crystal & system & theory & remark & result \\
\hline
gas-phase ion-pair formation e⁻ + tBuSH → (CH3)2CSH⁺ + CH3⁻ + e⁻ & parent molecule: tert-butanethiol & B2GP-PLYP-D3(BJ)//ωB97X-D3(BJ) & not checked against measurements & 0 K thermochemical threshold energy 9.86 eV \\
the reaction Rh(EtCp)(CO)2(g) → Rh(s) + 23/4 C(s) + CO2(g) + 9/4 CH4(g) & - & r2SCAN+rVV10//rev-vdW-DF2 & this method missed its lab check, putting depositions too far uphill & ΔE$_{rxn}$ (electronic) -3.70 eV; free energy of reaction, ΔG$_r$, at 200 °C and a partial pressure of 1 bar for each gas -4.86 eV; free energy of reaction, ΔG$_r$, at 300 °C and a partial pressure of 1 bar for each gas -5.08 eV; free energy of reaction, ΔG$_r$, at 400 °C and a partial pressure of 1 bar for each gas -5.29 eV \\
amorphous Ga-Zn mixed oxide with a molar Ga-to-Zn ratio of 5:1 & O atom (bonded to 3 Ga at 1.83 to 1.89 Å), sample 1, generated by quenching, no defect introduced & DFT (r2SCAN) & such values missed their lab check; a learned potential made the glass & C_Q(¹⁷O) 4.71 MHz; quadrupole asymmetry parameter η 0.67 \\
vacuum-separated Hf$_{0.5}$Zr$_{0.5}$O$_2$ (100) slab containing 6 cation layers and constructed from the monoclinic structure (space group P21/c) & alternating Hf/Zr layers, coverage of 3 H$_2$O per 27 Å² surface cell on each side & r2SCAN+rVV10 & not checked against measurements & average QTAIM charge of surface H$_2$O without cation coordination 0.00 e \\